DFT results

compound; symmetry; system; method; remark; result
orthorhombic nickel monosilicide; Pnma; As_Si–N_Ni pair with N off-center, MnP type structure, 96-site supercell, 3.14 Å apart, on lattice sites 2.39 Å apart, sharing no host neighbours, N beside 3 Si and 1 Ni; PBEsol on rescaled r2SCAN geometries; "not checked against measurements; may include binding to the vacancy beside N; the interaction reaches far, so further shells and periodic images may matter"; binding energy E_b (positive values indicate an attractive interaction) 0.255 eV
Ru; P63/mmc; Mn-H pair (Mn on Ru's site and interstitial H), 96-site supercell; r2SCAN meta-GGA; "not checked against measurements; the functionals find different magnetic states; this functional magnetizes the host in some of these cells, perhaps spuriously"; maximum binding energy among the configurations examined (attraction positive) 0.094 eV
one C atom on free-standing graphene with a divacancy whose 4 rim atoms are replaced by N and O in turn; -; -; RPBE-D3(0) on r2SCAN+rVV10 geometries; "barely checked against measurements; a lower state that displaces an atom of the sheet isn't counted"; "binding energy E_b at the lowest-energy site (with respect to the isolated atom, positive for binding) 3.02 eV; change in adsorption energy from the pristine sheet to the deepest site, negative if more strongly bound -1.88 eV"
one V atom on free-standing monolayer 1H-WSe2 with two neighbouring empty Se columns; -; -; RPBE on r2SCAN+rVV10 geometries; the same calculation in r2SCAN+rVV10 missed its lab check; "E_ads at the most favorable site, referenced to the isolated atom, positive for binding 3.86 eV; E_TS − E_free atom for penetration through the sheet -2.72 eV; lowest-energy-site energy with respect to an adatom on the pristine monolayer -2.70 eV; E_TS for penetration vs. adatom on the pristine sheet -1.57 eV"